* reaction Ir(C2H4)2(acac)* + O* → Ir(C2H4)2* + CH3C(O)2CHC(CH3)O* on Ir(100), acac: acetylacetonate: harmonic transition-state theory on RPBE//rev-vdW-DF2 (remark: a bond is so stretched that an adsorbate may be little more than its pieces; the path may rise further; only an estimate, as no saddle converged) log10 k_b (s⁻¹ per site, unit coverages) at 300 °C -2.3
* Si2H6* → 2 SiH3* on Si/Ti-terminated Ti5Si3(0001): harmonic transition-state theory on RPBE//rev-vdW-DF2 (remark: the program warned about an electronic state; it probably has a faster way to split; no saddle, as the path falls straight to the products) log10(k_f/s⁻¹) at 200 °C 7.8, log10(k_f/s⁻¹) at 300 °C 8.4, log10(k_f/s⁻¹) at 400 °C 8.8, log10 k_b (s⁻¹ per site, unit coverages) at 300 °C -2.3, log₁₀ of the surface reaction probability per collision from the gas phase at 300 °C 0.0
* amorphous Ta3N5, reaction Ta-N + HBr → Ta-Br + H-N of one molecule with one Ta-N bond, at one 1.9 Å bond picked for a low transition state, with the attacked Ta bonded to 6 N, and the leaving N to 2 Ta at an angle of 145° to the bond: PBE0-D3(BJ) on r²SCAN+rVV10 geometries (remark: the same calculation in r2SCAN+rVV10 missed its lab check on reaction energies; a learned potential made the glass; other bonds change too; the search is unsure in glasses with a metal; the molecule splits at another bond first; the attacked bond doesn't fully break) reaction energy ΔE referenced to the isolated molecule and the bare glass, negative if favorable -0.61 eV
* In-site-doped InAs (F-43m) with 5.6×10²⁰ Ca atoms per cm³ (3.12% of that sublattice), neutral dopants in a periodic supercell, lattice constants fixed at the undoped r2SCAN+rVV10 values, without SOC: TASK on r²SCAN geometries (remark: the same calculation in HSE06 missed its lab check) blue shift of the absorption edge 0.449 eV, optical effective mass of the valence-band holes 0.536 mₑ, unscreened plasma frequency 1.20 eV
* SiGe (F-43m) with S on 6.25% of the Si sites (1.5×10²¹ cm⁻³), ordered alloy, periodic array of neutral dopants, at the undoped r2SCAN lattice, site symmetry -43m, no spin-orbit coupling: r²SCAN (remark: not checked against measurements; another form is close in energy, and other methods may prefer it; its carriers are neither clearly free nor bound; the conduction band edge is ill-defined) doping-induced shift of the lowest level of the split conduction band edge -0.335 eV, Bloch spectral weight of the lowest-lying level of the split CB edge 56 %, shift with doping of the next-to-lowest level of the split conduction band minimum (CBM) 0.194 eV, spectral weight of the second-lowest sublevel of the split CBM 37 %
* titanium silicocarbide in P63/mmc, #194, palladium atom occupying a titanium lattice site, most stable of the symmetry-inequivalent sites: r²SCAN (remark: not checked against measurements) defect formation energy of dissolved Pd, chemical potentials fixed by bulk Pd and bulk Ti 3.06 eV
* bare MgO (100) substrate, Ti atom (in Cl3Ti; bonded to 3 Cl, and to 2 O of the surface) of the adsorbed product of the step TiCl4 → TiCl3* + Cl*, surface concentration Γ = 0.71 nm⁻²: PBEsol ΔSCF on r²SCAN+rVV10 geometries (remark: its lab check passed, but had no case like this; its calibration, in a metal, may not carry over; the product may have lower forms; less sure, as electrons probably drifted into a level that the hole pulls down; less sure for a transition metal in a compound) Ti 2p3/2 binding energy (referenced to the vacuum level of the adsorbate-free surface, calibrated to one measured line) 461.33 eV
* bare Pt(111) surface, ordered monolayer of the alkyne C20H38 (R-C≡CH → RCC* + ½ H2, R = octadecyl), molecules packed at 3.75 per nm², 1 to a cell: rev-vdW-DF2 (remark: this kind of calculation missed its lab check) SAM thickness (uncoated surface's top atom to molecules' top atom, H atoms excluded) 17.3 Å
* clean AlN(000-1)-(2×2) with Al adatoms, reaction NH2N(CH3)2(g) → NH2* + N(CH3)2* (dissociative adsorption; NH2 goes to the N rest atom and N(CH3)2 to the Al adatom) at an adatom and the nearest rest atom (bare Al and bare N), periodic surface cell, 1.00 nm²: HSE06-D3(BJ)//r²SCAN+rVV10 (remark: r2SCAN+rVV10 missed its lab check on barriers; a state may be no true minimum) reverse activation barrier E_a(rev) 2.03 eV
* amorphous oxide of In and Zn in the atomic ratio 2:1, O atom (bonded to 1 In and 3 Zn; 3.76 Å from the defect) at an O vacancy (charge +2; the missing O was bonded to 1 In and 3 Zn; nearest metals Zn at 1.8 Å, Zn at 2.0 Å, In at 2.7 Å, Zn at 2.7 Å and In at 3.3 Å): r²SCAN (remark: not checked against measurements; a learned potential made the glass; without the cell's charged background, about 0.2 eV higher per unit of positive charge; with the core hole its sign may differ) initial-state O 1s core-level shift (CLS) from the mean O binding energy in the defect-free film -0.19 eV, initial-state O 1s core-level binding energy shift relative to the same atom in the defect-free structure 0.24 eV
* H interstitial in amorphous In-Si-O (In:Si = 5:1), site-averaged value: HSE06 (relaxed in HSE06) (remark: a learned potential made the glass; not checked against measurements; some of its traps are shallow in r2SCAN, and may ionise in a larger cell) E(OH beside 2 trapped e⁻) − E(hydride) at charge -1 -0.75 eV
* reaction HfF4* + SiCl3* → HfF3* + SiCl3F* on Si-terminated HfSi(210) (axes b < c < a): RPBE//rev-vdW-DF2 (remark: further bonds break past the saddle; the top lies below the separated reactants or products) barrier height from the separately adsorbed reactants 1.58 eV
* a-SiO2 with 4.1 OH/nm², etch step (*O)2SiF2 + HF(g) + NH3(g) → (*O)SiF3 + *OH + NH3(g) (HF breaking the Si-O back bond, with NH3 as the proton's relay; once the site has reacted with 1 HF), one Si at the site coordinated before the step to F at 1.57 and 1.57 Å and O at 1.61 and 1.61 Å, 1.45 nm² simulation cell: rev-vdW-DF2//r²SCAN+rVV10 (remark: r2SCAN+rVV10 missed its lab check on barriers; one patch of a glass that a learned potential made; one site of one small amorphous model; the surface is metastable, as it has a lower form) reaction barrier with respect to the adsorbed reactant 0.76 eV, saddle-point energy relative to the separated reactants -0.84 eV, barrier for the reverse step, starting from an intermediate 0.26 eV
* amorphous In-Ga-Zn-O (In:Ga:Zn = 2:1:2), Zn atom (bonded to 4 O; 3.86 Å from the defect) at an O vacancy with one H 2.2 Å away (charge -1; as H on metal; the missing O was bonded to 3 In and 1 Ga; the metals nearest to the vacant site are Ga at 1.6 Å, In at 2.2 Å, In at 2.5 Å, In at 2.5 Å and Ga at 3.4 Å): r²SCAN (remark: not checked against measurements; a learned potential made the glass; it may ionize in a larger cell; metals trap two of the electrons, and in HSE06 such forms are almost never as stable as charge +1; without the cell's charged background, about 0.2 eV higher per unit of positive charge; with the core hole its sign may differ) initial-state Zn 1s core-level shift (CLS) from the mean Zn binding energy in the defect-free film -0.13 eV, initial-state Zn 1s core-level binding energy shift relative to the same atom in the defect-free structure -0.39 eV
* tetragonal (P42/nmc) Hf0.75Zr0.25O2:Sc with Sc at a cation-site fraction of 12.5% and compensating V_O at an O-site fraction of 3.12%, 0 GPa, Hf21Zr7Sc4O62 quasirandom supercell, single configuration: LDA (remark: the same calculation in r2SCAN+rVV10 missed its lab check) ⟨ε^S⟩, static relative permittivity 38.7, minimum principal value of the static relative permittivity tensor at fixed strain 22.2, intermediate principal clamped static permittivity ε^S 40.7, greatest principal value of the static relative permittivity tensor at zero strain change 53.2
* iridium monosilicide in Pnma, #62, one Br atom captured by the Si monovacancy, Br adjacent to 6 Ir and 4 Si: RPBE on rescaled r²SCAN geometries (remark: not checked against measurements; the lowest interstitial has a host atom off its site, which may take a high barrier to reach; the small cell strains the interstitial, raising its energy) binding energy of interstitial bromine to the vacancy excluding ZPE (positive for attraction) 4.79 eV, Br–vacancy binding energy (relative to interstitial Br, positive for attraction, with r2SCAN ZPE correction) 4.79 eV
* single He atom on a pristine freestanding 1H-MoSe2 monolayer: HSE06-D3(BJ) on r²SCAN+rVV10 geometries (remark: r2SCAN+rVV10 missed its lab check on the few such cases measured) E_ad at the equilibrium physisorption distance (negative means bound) -0.026 eV, potential energy at the intrapore minimum (free-gas limit taken as zero) 4.14 eV
* gas-phase abstraction Cu(dmap)2 + CH3 → Cu(CH3N(CH3)CHCH(CH3)O)(dmap) + CH4, dmap: 1-dimethylamino-2-propoxide: transition-state theory with Eckart tunneling on ωB97M-V//ωB97X-D3(BJ) (remark: not checked against measurements) base-10 logarithm of the limiting high-pressure rate constant k_∞ in cm³ molecule⁻¹ s⁻¹ at 100 °C -35.2, base-10 logarithm of the limiting high-pressure rate constant k_∞ in cm³ molecule⁻¹ s⁻¹ at 200 °C -30.6, base-10 logarithm of the limiting high-pressure rate constant k_∞ in cm³ molecule⁻¹ s⁻¹ at 300 °C -27.6, base-10 logarithm of the limiting high-pressure rate constant k_∞ in cm³ molecule⁻¹ s⁻¹ at 400 °C -25.5
* amorphous oxide of Ga and Zn in the atomic ratio 2:1, O atom (bonded to 2 Ga and 2 Zn; 2.54 Å from the defect) at an O vacancy (charge 0; the missing O was bonded to 2 Ga and 1 Zn; nearest metals Ga at 1.7 Å, Zn at 1.7 Å, Ga at 2.4 Å, Ga at 3.2 Å and Ga at 3.5 Å): HSE06 on r²SCAN geometries (remark: such values missed their lab check; a learned potential made the glass) ¹⁷O quadrupole coupling C_Q (eQV_zz/h) 3.07 MHz
* homogeneous gas-phase protolytic reaction between GeH3OH and H2O producing GeH2(OH)2 and H2: ωB97M-V//ωB97X-D3(BJ) transmission coefficient κ (Eckart tunneling, highest TS, 100 °C) 3.8, transmission coefficient κ (Eckart tunneling, highest TS, 200 °C) 2.1, transmission coefficient κ (Eckart tunneling, highest TS, 300 °C) 1.6, transmission coefficient κ (Eckart tunneling, highest TS, 400 °C) 1.4
* niobium diboride in P6/mmm, #191, indium diffusion by exchange with a vacancy, on the Nb sublattice, in a pair with one Nb vacancy: r²SCAN (remark: not checked against measurements; the ideal crystal is unstable in this method; activation energies built on it missed their lab check) migration energy in the (001) plane 5.62 eV, upper limit on the migration energy for diffusion in all three dimensions 8.17 eV, peak energy of the highest impurity–vacancy exchange step, measured from the most strongly bound impurity–vacancy pair 0.86 eV
* gas-phase reaction of the rhodium amidinate complex Rh(Me-amd)(CO)2 with atomic bromine to form Rh(CH3NC(CH2)NCH3)(CO)2 and HBr, Me-amd: N,N'-dimethylacetamidinate: ωB97M-V//ωB97X-D3(BJ) (remark: this method missed its lab check on activation energies; the saddle lies below the separated products) H(TS) − H(separated reactants) at 298 K on the doublet (S = 1/2) surface 46.0 kJ/mol
* non-crystalline HfO2 on top of a single WSe2 monolayer, O atom (bonded to 1 H at 0.99 Å and 3 Hf at 2.23 to 2.52 Å; bonded to the added H; 6.7 Å into the amorphous HfO2 from the interface) at interstitial H (charge +1; 6.7 Å into the amorphous HfO2 from the interface) in a stack: PBEsol ΔSCF on HSE06+D3(BJ) geometries (remark: atoms' shifts narrowly missed their lab check; one small model of the interface; includes a wider rearrangement of the stack) defect-induced shift in the O 1s binding energy of the same atom 1.39 eV, initial-state O 1s binding energy shift relative to the same atom in the defect-free structure 0.84 eV, O 1s chemical shift due to final-state effects, relative to the same atom in the defect-free system 0.55 eV
* gas-phase dissociative ionization e⁻ + Hf(OMe)4(PMe3) → Hf(OMe)3(PMe3)⁺ + OCH3 + 2 e⁻: r²SCAN-D4//ωB97X-D3(BJ) (remark: not checked against measurements) thermodynamic energy threshold E_thr at 0 K 8.69 eV
* H-terminated Si0.5Ge0.5(100)-(2×1) with one H per dimer atom, reaction Si-H* + AlCl3 → Si-AlCl2* + HCl (ligand exchange on a hydrogen-ended surface), periodic surface cell, 1.22 nm²: r²SCAN+rVV10 (remark: not checked against measurements; one random arrangement of the alloy) reactant adsorption energy (negative if bound) -0.77 eV, reaction energy from separated reactants to separated products 0.97 eV, product-complex energy relative to the separated reactants (products adsorbed, not yet desorbed) 0.40 eV, ΔE_des of the gaseous product 0.57 eV
* O transfer from adsorbed O3 to the surface, leaving adsorbed O2, on Rh(211) already bearing 1.7 MeCp ligands per square nanometer, cell cross-section 1.78 nm^2: optB88-vdW//rev-vdW-DF2 (remark: the same calculation in rev-vdW-DF2 missed its lab check on clean surfaces' barriers; an adsorbed state may be short-lived; it may split as it lands; the layer has a lower arrangement that the search missed; no saddle was found on the path) maximum energy along the proposed reaction path, relative to the adsorbed reactant 0.07 eV
* the gas-phase abstraction SiH(CH3)3 + NH2 → SiH(CH2)(CH3)2 + NH3: r²SCAN-D4//ωB97X-D3(BJ) (remark: the same calculation in ωB97M-V missed its lab check on activation energies) H(TS) − H(separated reactants) at 298 K on the doublet (S = 1/2) surface 11.2 kJ/mol
* amorphous In-Ga-Zn-O (In:Ga:Zn = 2:1:1), Zn atom (neighbours O at 1.98, 2.01, 2.08 and 2.12 Å; H at 1.68 Å; nearest metal Zn at 2.74 Å; 1.68 Å from the defect) at an O vacancy holding one H (charge -1; as H on metal; the missing O was bonded to 1 In, 1 Ga and 1 Zn; nearest metals Ga at 1.5 Å, In at 1.9 Å, Zn at 2.4 Å, Ga at 3.4 Å and Ga at 3.6 Å): r²SCAN (remark: not checked against measurements; a learned potential made the glass; it may ionize in a larger cell; metals trap two of the electrons, and in HSE06 such forms are almost never as stable as charge +1; without the cell's charged background, about 0.2 eV higher per unit of positive charge; with the core hole its sign may differ) initial-state Zn 1s core-level shift (CLS) from the mean Zn binding energy in the defect-free film -0.13 eV, initial-state Zn 1s core-level binding energy shift relative to the same atom in the defect-free structure 0.15 eV
* homogeneous gas-phase protolytic reaction between GaH2(C2H5) and H2 producing GaH3 and C2H6: transition-state theory with Eckart tunneling on r²SCAN-D4//ωB97X-D3(BJ) (remark: the same calculation in ωB97M-V missed its lab check on rates) base-10 logarithm of the limiting high-pressure rate constant k_∞ in cm³ molecule⁻¹ s⁻¹ at 100 °C -26.4, base-10 logarithm of the limiting high-pressure rate constant k_∞ in cm³ molecule⁻¹ s⁻¹ at 200 °C -23.5, base-10 logarithm of the limiting high-pressure rate constant k_∞ in cm³ molecule⁻¹ s⁻¹ at 300 °C -21.6, base-10 logarithm of the limiting high-pressure rate constant k_∞ in cm³ molecule⁻¹ s⁻¹ at 400 °C -20.2
* Mg-Hf co-doped wurtzite GaN with 8.33% Mg and 8.33% Hf on the cation sites, (0001) film, in-plane biaxial strain -2%, a single quasi-random Ga40Mg4Hf4N48 configuration, best (lowest) unconstrained path found for reversing P in 48 f.u.: HSE06 on r²SCAN+rVV10 geometries (remark: not checked against measurements) polarization switching barrier 104.2 meV per formula unit
* β-Si3N4(0001) slab covered with 6.0 Cl/nm² and 6.0 NH/nm², etch step (*N)2SiCl2 + HF(g) → (*N)SiCl2F + *NH (HF breaking the Si-N back bond; once the site has reacted with 1 HCl; the site also has a dative bond to *NH2), supercell cross-section 1.50 nm²: HSE06-D3(BJ)//r²SCAN+rVV10 with a ωB97M-V cluster correction (remark: r2SCAN+rVV10 missed its lab check on barriers; a barrierless path may exist; includes the relief of any strain from the step before) reaction barrier measured from the adsorbed initial state 0.49 eV, saddle-point energy relative to the separated-reactant asymptote 0.64 eV, largest energy rise from any state to a later one on the reaction profile (overall barrier) 0.64 eV
* an extra Sb atom in phosphosilicate glass with one P to eight Si, charge +3, mean over cells' lowest sites: r²SCAN (remark: the glass is a bond-switching model) Sb Bader charge 2.13 e, spin moment of the whole cell (N↑ − N↓) 0.0 μB